Calculated properties

We ran PET-OMAD-S (machine-learned potential) on BaMg2O3 in Immm and found that its atomic volume is 13 Å³/atom.